Computed values

Calculations on interstitial W in wurtzite GaN in P63mc (charge +3, spin 1/2, about Cs symmetry, nucleus: Ga with 3 N at 1.94 to 1.95 Å, 1 W at 2.40 Å and 5 Ga at 2.48 to 2.56 Å, part of the defect, 2.4 Å from the atom with the most spin) with r2SCAN on HSE06 geometries yield a quadrupole coupling eQVzz/h of ⁶⁹Ga of -39.2 MHz and a net spin on the atom (in its Voronoi cell) of -0.031 electrons.
Calculations on Mg substituting for Ga (Mg_Ga) in beta-gallium oxide (charge 0, spin 1/2, on the Ga site with 6 O at a mean 2.00 Å, about C1 symmetry, nucleus: Ga with 4 O at 1.81 to 1.92 Å, 1.92 Å from the atom with the most spin) with DD-PBE0 on HSE06 geometries yield a quadrupole coupling eQVzz/h of ⁶⁹Ga of 34.5 MHz and a net spin on the atom (in its Voronoi cell) of -0.005 electrons.